V5S8 (space group C2/m), Ga substituting for S (site 2 of 3), 12.5% Ga
functional: DFT (PBEsol)
lattice constant a: 11.15 Å
lattice constant b: 6.365 Å
lattice constant c: 7.932 Å
change in volume per atom: -0.812 %

CaMg2AsSb(11-20) slab (space group P3m1), film 13.5 angstroms in thickness
functional: DFT (r2SCAN)
calculated smallest direct gap: 1.561 eV

WRu2Ir (space group Cmcm)
functional: r2SCAN+SOC
volume: 14.2 Å³/atom

ZrPt2Ag (space group I4/mmm), Cu_Pt, site fraction 1/16
functional: DFT (PBEsol)
density of states within about 0.4 eV of the Fermi level: 0.360 states/eV per atom